[hybrid DFT (HSE06)] Au3Cd (Pm-3m), r2SCAN structure: average carrier speed at the Fermi level = 15.5 ×10⁵ m/s